Calculated properties

Compound & Symmetry & Case & Functional & Remark & Result \\
\hline
selenium disulphide (SeS$_2$) & C2, monoclinic & - & r²SCAN and r²SCAN+rVV10 & - & largest linear electro-optic coefficient 14.8 pm/V; maximum n³r 195 pm/V; highest n³r normalized by the relative permittivity in the field direction 32.9 pm/V \\
AuAsSe & Pca21 & at 600 K & r²SCAN+rVV10 & - & median v$_g$ (heat carriers, highest-κ direction) 1.7 km/s; median lifetime of heat-carrying phonons along the direction of highest thermal conductivity 15 ps \\
Ag5AsSe4 & P1 & - & r²SCAN + SOC & The undoped crystal's own electrons and holes change the coefficient by 10 μV/K or more up to 10¹⁸ per cm³ at 900 K, and the second set's often at heavier doping and lower temperature too. Those values hang on the gap, and on giving electrons and holes the same relaxation time. r2SCAN usually makes a gap too narrow. HSE06 gives these bands a gap of 1.52 eV & intrinsic S(600 K) along the σ$_{max}$ axis -218 μV K⁻¹; intrinsic S(900 K) along the σ$_{max}$ axis -196 μV K⁻¹; S (undoped, second-best conducting axis, 600 K) -810 μV K⁻¹; S (undoped, second-best conducting axis, 900 K) -583 μV K⁻¹; Seebeck coefficient S of the undoped material at 600 K along the principal axis of lowest conductivity -387 μV K⁻¹; Seebeck coefficient S of the undoped material at 900 K along the principal axis of lowest conductivity -337 μV K⁻¹ \\
O3-sodium cobalt oxide & - & absolute temperature 300 K & r²SCAN+U & - & 50% quantile of the κ$_L$-weighted phonon frequency distribution 162 cm⁻¹; 90% quantile of the κ$_L$-weighted phonon frequency distribution 332 cm⁻¹ \\
tricalcium tungstate (Ca$_3$WO$_6$) & R$\bar{3}$, rhombohedral & absolute temperature 300 K & r2SCAN & - & κ$_L$ along a in a single 100 nm grain 4.2 W/m·K; intragrain lattice thermal conductivity along b for a grain size of 100 nm 4.2 W/m·K; intragranular κ$_{lat}$ along the c axis (grain size 100 nm) 3.6 W/m·K \\
CaYAl$_3$O$_7$ & P2$_1$, monoclinic & - & r2SCAN & - & C$_{44}$ 82.6 GPa; C$_{55}$ 49.1 GPa; C$_{66}$ 28.8 GPa; C$_{15}$ -5.1 GPa; C$_{25}$ -1.0 GPa; C$_{35}$ -3.6 GPa \\
Ca$_5$SnS$_6$ & C2/m, monoclinic & - & r2SCAN & - & Fröhlich polaron coupling constant for holes 4.35; hole-polaron binding energy E$_b$ 161 meV; mean LO phonon frequency ω$_{LO}$ 35 meV \\
Al3O3N & Pnma & at 300 K & r2SCAN & - & phononic part of the thermal conductivity 41 W/m·K; isotopically pure lattice thermal conductivity 41 W/m·K; lattice thermal conductivity at a grain size of 100 nm 19 W/m·K; lattice thermal diffusivity 14 mm²/s; isochoric heat capacity Cv 2.89 MJ/(m³ K); heat-capacity-weighted mean anharmonic linewidth relative to frequency (%) 0.65 \\